DFT results

monoclinic GeSO3 (P21/m, no. 11) was studied in SevenNet-l3i5 (machine-learned potential) (remark: doubtful: it relaxed to a cell whose proportions differ from the given one's by over 8%), where its bulk modulus K equals 11 GPa.
monoclinic Ru4PdNi3Si4 (Pm, no. 6) was studied in PET-OMat-S (machine-learned potential), where its G_VRH equals 78.51 GPa, its isotropic Young's modulus in the Voigt–Reuss–Hill (VRH) scheme equals 209.6 GPa, its polycrystalline Poisson's ratio ν (Hill average) equals 0.335, its vL (polycrystal) equals 6.009 km s⁻¹, its polycrystalline transverse sound velocity equals 2.995 km s⁻¹ and its Debye temperature derived from elastic moduli equals 429.6 K.
K3Cr2O2F7 (C2/c) was studied in PBE+U, where its magnetic moment equals 0.29 μ_B/atom.
Within PBE, florenskyite (TiFeP) is found to have a unit-cell parameter a of 5.996 angstrom, a unit cell dimension b of 3.615 angstrom and a lattice parameter c of 6.792 angstrom.
Within LDA, monoclinic NbPtS4 (C2/m, no. 12) (external pressure of 1 GPa) is found to have an atomic volume of 17.8 Å3/atom.
Within mBJ, orthorhombic BiNbO4 (Cmmm, no. 65) is found to have an average electron effective mass of 0.72 m_0.
orthorhombic SiGe (Pmm2, no. 25) (biaxially strained by +1.5% in the (001) plane) was studied in Tersoff (force field), where its atomic volume equals 21.6 Å3/atom.
Within EAM (force field), purple plague (AuAl2) is found to have an elastic stiffness coefficient c11 of 48.80 GPa, an elastic stiffness coefficient c12 of 72.59 GPa and an elastic stiffness coefficient c44 of -35.83 GPa.
Within PBE, B2NSb (R3m) is found to have an atomic volume of 12.4 Å3/atom.
Within PBE+U, tetragonal MnRu2O4 (I41/amd, no. 141) is found to have a formation energy from the elements of -1.38 eV/atom.
rhombohedral Ti2CN (R-3m, no. 166) (shear strain of +4.5% between the [0001] and [11-20] directions) was studied in PBEsol, where its electronic DOS in a window of about ±0.2 eV centered on the Fermi energy equals 0.321 states/eV per atom, its mean Fermi speed equals 6.062 10⁵ m/s, its ΔE vs. the undeformed cell equals 13.52 meV/atom and its shear stress component equals 9.856 GPa.
Within PET-MAD-S 1.6+D3(BJ) (machine-learned potential), rhombohedral CdHg4S5 (R3m, no. 160) is found to have an atomic volume of 25.6 Å3/atom.